DFT results

According to DFT (LDA), NiAgAu<sub>2</sub>In<sub>2</sub> in P3m1 has a DOS within ~0.2 eV of E<sub>F</sub> of 0.293 states/eV per atom.
According to DFT-PBEsol, Ba<sub>2</sub>LaSbO<sub>6</sub> in R-3 (ε<sub>biax</sub> = -1.5% in the (0001) plane, all other strains zero) has an E(ε) − E(0) of 7.631 meV atom⁻¹ and a ⟨σ<sub>∥</sub>⟩ (tension positive) of -4.964 GPa.
At the HSE12 level, PtPdSi<sub>2</sub> in P4/mmm shows a calculated energy band gap of 0.00 eV.
At the DFT-PBEsol level, CoNi<sub>4</sub> in R-3m (-1.2% strain applied along the [0001] axis) shows a DOS within ~0.2 eV of E<sub>F</sub> of 1.349 states/eV per atom, a spin polarization P close to the Fermi level of -75.65 %, a largest local spin magnetic moment μ<sub>spin</sub> of 1.652 μ_B, an E(ε) − E(0) of 1.943 meV atom⁻¹ and a σ (uniaxial, tension positive) of -4.775 GPa.
At the SCAN+rVV10 level, Mo<sub>3</sub>CrN<sub>4</sub> in R-3m (remark: doubtful) shows a net spin moment of 0.36 μ_B/atom.
At the DFT-HSE06 level, a sheet of WMo2S6 (+3% biaxial strain in its plane) shows a conduction-band effective mass of 0.29 m0.
According to optPBE-vdW, BaIr<sub>2</sub>Ga<sub>5</sub> in Immm has a DOS within ~0.2 eV of E<sub>F</sub> of 0.464 states/eV per atom.
According to BEEF-vdW, CCl<sub>3</sub>F<sub>3</sub>Si in C2/m has an orientationally averaged effective hole mass (harmonic average) of 3.110 m0.
According to rVV10, C8H4Cr2Se8P2 in Cmce (remark: without LO-TO splitting) has a maximum zone-center phonon frequency (no LO-TO splitting) of 2352 1/cm.
According to DFT-HSE06, HfSc<sub>2</sub>Zn<sub>3</sub> in P4/mmm has a mean atomic volume of 18.5 Å3/atom.
According to DFT-HSE06, LaLiCdAs2 in P3m1 has a calculated energy band gap of 1.27 eV.
At the DFT (LDA) level, Nb<sub>2</sub>Mo<sub>2</sub>AgCu<sub>3</sub> in P4mm shows a DOS within ~0.2 eV of E<sub>F</sub> of 0.798 states/eV per atom.